Simulation summary

When a Ga atom (bonded to 3 F, and to Cu of the surface) of intact adsorbed GaF3 on bare Cu(111) (coverage 1.14 per nm²) is calculated with RPBE ΔSCF on r²SCAN+rVV10 geometries (remark: not checked against measurements), the shift in Ga 2p3/2 core ionisation energy (binding energy plus adsorbate-free surface work function) relative to gallium attached to 3 F in GaF3 gas is -5.94 eV.
We ran r²SCAN ΔSCF on r²SCAN+rVV10 geometries on a surface Ga atom (bonded to 3 As, and to O of the adsorbate; 0.3 Å below the adsorbate-free surface's top heavy atom) beside intact adsorbed AlMe2(OiPr) on clean (110) surface of GaAs (adsorbate coverage of 0.74 per nm²) (remark: its lab check passed, but had no case like this) and found that its gallium 2p3/2 core-electron binding energy shift (ΔCEBE) from the same level in the substrate is 0.03 eV, its initial-state component of the Ga 2p3/2 binding energy shift with respect to the substrate line is -0.36 eV and its final-state (screening) contribution to the Ga 2p3/2 binding energy shift from the substrate line is 0.39 eV.
When a surface Ga atom (bonded to 2 O, and to 2 F of the adsorbate; 0.2 Å below the adsorbate-free surface's top heavy atom) beside reacted NF3 (split into NO (with O from the slab, with no bond to the surface) and 3 × F (on Ga)) on clean β-Ga2O3(010) surface (adsorbate coverage of 0.73 per nm²) is calculated with PBEsol ΔSCF on r²SCAN+rVV10 geometries (remark: its lab check passed, but had no case like this; the surface is metastable, as it has a lower form; other products may be lower), the gallium 2p3/2 core-electron binding energy shift (ΔCEBE) from the same level in the substrate is 1.19 eV.